Simulation summary

- amorphous Zr2Al2O7, reaction Zr-O + HBr → Zr-Br + H-O of one molecule with one Zr-O bond, at one 2.03 Å bond picked for a low transition state, with the attacked Zr bonded to 7 O, and the leaving O to 1 Al and 2 Zr at angles of 104° and 129° to the bond, in the product: r2SCAN+rVV10 (remark: a learned potential made the glass; other bonds change too; the molecule falls apart with no barrier; the attacked bond doesn't fully break) separation between the Zr under attack and the departing O 2.22 Å, distance between the attacked Zr and the Br of the molecule 3.13 Å, d(Br_molecule–H_transferred) 2.54 Å, distance between the leaving-group oxygen and the transferring hydrogen 1.02 Å
- ZrO2 in non-crystalline form, reaction Zr-O + HBr → Zr-Br + H-O of one molecule with one Zr-O bond, at one 1.96 Å bond picked for a low transition state, with the attacked Zr bonded to 6 O, and the leaving O to 2 Zr at an angle of 146° to the bond, with the molecule beside it, before it reacts: r2SCAN+rVV10 (remark: a learned potential made the glass; other bonds change too) separation between the Zr under attack and the departing O 2.08 Å, distance between the attacked Zr and the Br of the molecule 2.99 Å, d(Br_molecule–H_transferred) 1.44 Å, distance between the leaving-group oxygen and the transferring hydrogen 2.10 Å